Calculated properties

ωB97M-V//ωB97X-D3(BJ) run on gas-phase dissociation (SiMe2OMe)2O⁺ (rearranged) → CH3Si(O)(CH3)OCH3⁺ (rearranged) + SiMe2(OMe), parent molecule: 1,3-dimethoxytetramethyldisiloxane (remark: not checked against measurements) finished: fragmentation energy at 0 K = 3.55 eV
ωB97M-V//ωB97X-D3(BJ) run on Br loss from RuClBr⁺ to give RuCl⁺ in the gas phase (remark: not checked against measurements) finished: fragmentation energy at 0 K = 1.89 eV
ωB97M-V//ωB97X-D3(BJ) run on the gas-phase dissociation SnH2Et2⁺ → SnHEt2 + H⁺ (remark: not checked against measurements) finished: fragmentation energy at 0 K = 8.16 eV
ωB97M-V//ωB97X-D3(BJ) run on gas-phase dissociation Mo(NtBu)2H2⁻ → Mo(NtBu)2H + H⁻ (remark: not checked against measurements) finished: fragmentation energy at 0 K = 3.69 eV
ωB97M-V//ωB97X-D3(BJ) run on the gas-phase dissociation IrCp(NMe3)⁺ (rearranged) → IrCp⁺ + NMe3 (remark: not checked against measurements) finished: fragmentation energy at 0 K = 2.90 eV
ωB97M-V//ωB97X-D3(BJ) run on gas-phase dissociation AlCl3(PMe3)⁺ → AlCl3⁺ + PMe3 (remark: not checked against measurements) finished: fragmentation energy at 0 K = 3.81 eV
ωB97M-V//ωB97X-D3(BJ) run on gas-phase dissociation SiF3(StBu)⁺ → SiF3⁺ + StBu (remark: not checked against measurements) finished: fragmentation energy at 0 K = 3.75 eV
ωB97M-V//ωB97X-D3(BJ) run on gas-phase dissociation GeMe3(OMe)⁺ → GeMe3 + OCH3⁺ (rearranged) (remark: not checked against measurements) finished: fragmentation energy at 0 K = 2.27 eV
ωB97M-V//ωB97X-D3(BJ) run on the gas-phase dissociation MoCpH2⁻ → MoCpH⁻ + H (remark: not checked against measurements) finished: fragmentation energy at 0 K = 3.08 eV
ωB97M-V//ωB97X-D3(BJ) run on gas-phase dissociation GaMe(NMe2)⁻ → GaMe + NMe2⁻ (remark: not checked against measurements) finished: fragmentation energy at 0 K = 2.28 eV
ωB97M-V//ωB97X-D3(BJ) run on elimination of a neutral Al atom from gaseous Al(CF3)⁻ to form CF3⁻ (remark: not checked against measurements) finished: fragmentation energy at 0 K = 1.89 eV
ωB97M-V//ωB97X-D3(BJ) run on gas-phase dissociation CF3SF5⁺ (in loosely held pieces) → SF5CF2⁺ + F, parent molecule: trifluoromethylsulfur pentafluoride (remark: not checked against measurements) finished: fragmentation energy at 0 K = 3.96 eV
ωB97M-V//ωB97X-D3(BJ) run on the gas-phase dissociation TeH(SH)⁺ → TeH⁺ + SH (remark: not checked against measurements) finished: fragmentation energy at 0 K = 2.72 eV
ωB97M-V//ωB97X-D3(BJ) run on the gas-phase dissociation LiCp⁺ → Li⁺ + Cp (remark: not checked against measurements) finished: fragmentation energy at 0 K = 1.46 eV
ωB97M-V//ωB97X-D3(BJ) run on gas-phase dissociation CoH(CO)4⁻ (rearranged) → Co(CO)4⁻ + H (remark: not checked against measurements; far from the other functionals; the double hybrid and the other functionals disagree) finished: fragmentation energy at 0 K = 0.58 eV
ωB97M-V//ωB97X-D3(BJ) run on gas-phase fragmentation of the rearranged Hf(O)H⁺ cation to H⁺ and neutral HfO (remark: not checked against measurements) finished: fragmentation energy at 0 K = 8.31 eV
ωB97M-V//ωB97X-D3(BJ) run on gas-phase dissociation B(iPr)Cl2⁺ → BCl2⁺ + iPr (remark: not checked against measurements) finished: fragmentation energy at 0 K = 1.62 eV
ωB97M-V//ωB97X-D3(BJ) run on gas-phase unimolecular decomposition of the RhOI cation to RhO + I⁺ (remark: not checked against measurements; includes a large, rough spin-orbit shift; a ground state's spin is unsure) finished: fragmentation energy at 0 K = 3.30 eV
ωB97M-V//ωB97X-D3(BJ) run on gas-phase dissociation Mn(MeCp)(CO)3⁺ → Mn(MeCp)(CO)2⁺ + CO (remark: not checked against measurements; far from the other functionals; the double hybrid and the other functionals disagree) finished: fragmentation energy at 0 K = 1.03 eV
ωB97M-V//ωB97X-D3(BJ) run on the gas-phase dissociation AlCl(SMe)⁺ → Al(SMe) + Cl⁺ (remark: not checked against measurements) finished: fragmentation energy at 0 K = 9.05 eV
ωB97M-V//ωB97X-D3(BJ) run on unimolecular decomposition BHBr⁻ → Br + BH⁻ in vacuum (remark: not checked against measurements) finished: fragmentation energy at 0 K = 4.33 eV
ωB97M-V//ωB97X-D3(BJ) run on gas-phase dissociation SnCl3(StBu)⁺ → SnCl2(StBu) + Cl⁺ (remark: not checked against measurements) finished: fragmentation energy at 0 K = 7.50 eV
ωB97M-V//ωB97X-D3(BJ) run on the gas-phase dissociation ZrF4(NMe3)⁻ → ZrF3(NMe3)⁻ + F (remark: not checked against measurements; the ion is at best metastable; a dipole-bound anion wouldn't show in this basis) finished: fragmentation energy at 0 K = 6.31 eV
ωB97M-V//ωB97X-D3(BJ) run on gas-phase dissociation Ga(allyl)3⁻ → Ga(allyl)2 + allyl⁻ (remark: not checked against measurements) finished: fragmentation energy at 0 K = 2.45 eV